DFT results

- ω-titanium, (0001) face, 7.5 Å slab: MEAM (force field) surface formation energy 2.18 J m-2; vs lab value: Ti (phase not stated): mean surface energy 1.7 J/m² (high temperature, printed temperature unit doubtful)
- w-boron nitride, (11-20) face, 6.4 Å slab: MACE-MPA-0 (machine-learned potential) surface formation energy 2.80 J m-2
- ordered Sn0.5Si0.5O2 (space group P-42_1m, no. 113), (100) face, 6.7 Å slab: PBEsol+D3(BJ) (remark: doubtful: it includes the strain energy of another functional's geometry) surface formation energy 1.47 J m-2
- RbAuO2 (space group Cmcm, no. 63), (100) face, 4.7 Å slab: DFT-PBE (remark: doubtful: it includes the strain energy of another functional's geometry) surface formation energy 0.18 J m-2
- ordered InP0.5As0.5 (space group P3m1, no. 156), (11-20) face, 6.4 Å slab: WC (remark: doubtful: it includes the strain energy of another functional's geometry) surface formation energy 0.60 J m-2
- ScTlS2 (space group P6_3/mmc, no. 194), (11-20) face, 9.3 Å slab: DFT-PBEsol surface formation energy 0.65 J m-2
- HfWO4 (space group Pmn2_1, no. 31), (100) face, 9.1 Å slab: PET-OMAD-S (machine-learned potential) (remark: doubtful: the cells may differ in a second way, such as a distortion that only some of them made, so their differences needn't come from the stated change) surface formation energy 1.15 J m-2
- Al (space group Fm-3m), (111) surface, 21.0 Å film: DFT (r2SCAN) surface formation energy 0.95 J m-2; vs lab value: Al (Fm-3m): mean surface energy 1.08 J/m² (at the melting point)
- Ti3TaNi2Al6 (space group P2/m, no. 10), (100) face, 20.2 Å slab: DFT-PBE (remark: doubtful: it includes the strain energy of another functional's geometry) surface formation energy 1.60 J m-2
- Te2GeO6 (space group P21/c), (010) surface, 13.7 Å film: DFT-PBEsol surface formation energy 0.80 J m-2
- half-Heusler HfNiSi, (110) face, 10.1 Å slab: PET-OMat-S (machine-learned potential) surface formation energy 2.23 J m-2
- ditantalum pentoxide (Ta2O5) (space group Pmmn, no. 59), (010) face, 19.7 Å slab: DFT-PBE surface formation energy 0.61 J m-2
- IrAl3 (space group P63/mmc), (11-20) surface, 10.7 Å film: DFT-PBEsol (remark: doubtful: it includes the strain energy of another functional's geometry) surface formation energy 1.44 J m-2
- face-centered cubic cobalt metal, (110) face, 7.5 Å slab: PET-OMat-S (machine-learned potential) surface formation energy 2.50 J m-2; vs lab value: Co (Fm-3m): mean surface energy 2.282 J/m² (high temperature, near melting point)
- ordered PbS0.5Se0.5 (space group P4/mmm, no. 123), (110) face, 9.0 Å slab: DFT-PBEsol surface formation energy 0.29 J m-2
- nantokite (copper monochloride), (110) face, 7.5 Å slab: DFT (LDA) (remark: doubtful: it includes the strain energy of another functional's geometry) surface formation energy 0.19 J m-2
- monoclinic disilver carbonate, (001) face, 10.0 Å slab: LAK (remark: doubtful: it includes the strain energy of another functional's geometry) surface formation energy 0.55 J m-2
- Tl (space group Im-3m), (111) surface, 9.2 Å film: PET-OMAD-S (machine-learned potential) surface formation energy 0.40 J m-2; vs lab value: Tl (phase not stated): mean surface energy 0.562 J/m² (525 to 559 K)
- Pb3SSeTe (space group P3m1, no. 156), (11-20) face, 6.6 Å slab: DFT (r2SCAN) (remark: doubtful: it includes the strain energy of another functional's geometry) surface formation energy 0.46 J m-2
- rutile magnesium difluoride (space group P4_2/mnm, no. 136), (001) face, 7.7 Å slab: DFT-PBE surface formation energy 0.98 J m-2
- PdAuSn8 (space group C222, no. 21), (010) face, 11.7 Å slab: PET-OMAD-S (machine-learned potential) surface formation energy 0.39 J m-2
- ordered GaP0.5As0.5 (space group P3m1, no. 156), (11-20) face, 7.8 Å slab: DFT-PBEsol surface formation energy 0.66 J m-2
- Sn3SSeTe (space group P3m1, no. 156), (11-20) face, 8.5 Å slab: optB86b-vdW (remark: doubtful: it includes the strain energy of another functional's geometry) surface formation energy 0.41 J m-2
- B1 barium monosulfide, (110) face, 13.7 Å slab: BLYP+D3(BJ) (remark: doubtful: it includes the strain energy of another functional's geometry) surface formation energy 1.04 J m-2